DFT results

[r²SCAN] SrCa2LaPd [P4/mmm]: nearest-neighbour bond length d(La–Pd) = 2.81 Å, nearest-neighbour bond length d(Ca–Pd) = 2.94 Å, nearest-neighbour bond length d(Sr–Ca) = 4.06 Å
[r²SCAN] BiCo2GaS6 [P21/m]: nearest-neighbour bond length d(Co–S) = 2.22 Å, nearest-neighbour bond length d(Ga–S) = 2.25 Å, nearest-neighbour bond length d(Bi–S) = 2.61 Å
[r²SCAN] Fe2 Ga3 Y1 [Cmcm, orthorhombic]: nearest-neighbour bond length d(Fe–Ga) = 2.42 Å, nearest-neighbour bond length d(Y–Ga) = 3.09 Å
[r2SCAN+rVV10] Fe2 Nb1 Te3 [P21/m, monoclinic]: shortest Fe–Fe bond length = 2.38 Å, nearest-neighbour bond length d(Fe–Te) = 2.63 Å, nearest-neighbour bond length d(Nb–Te) = 2.74 Å